Computed values

## trigonal In₃NP₂ (P3m1), neutral In vacancy (next to 1 N), 24-atom supercell under +0.8% (0001) biaxial strain ({111} of the parent cubic lattice)
LDA results
total spin magnetic moment of the cell: 1.017 μ_B
largest single-site spin moment (m_max): 0.800 μ_B

## trigonal CoTeS (P3m1), free-standing 2D crystal, N = 4 layers
LDA results
remark: doubtful
WF: 4.71 eV

## LaAu2ZnGa (I-4m2)
r2SCAN results
V/N: 21.0 Å^3/atom

## monoclinic Al₅Ga₅CdO₁₆ (Cm), neutral O vacancy (site 8 of 12), 27-site supercell, all Δμ = 0 relative to the elemental phases
HSE06 results
defect formation energy: 5.24 eV